Calculated properties

With r2SCAN, we obtain for PtSc4C2 (No. 63) a shortest Sc–C distance of 2.28 Å and a shortest Sc–Pt distance of 2.66 Å.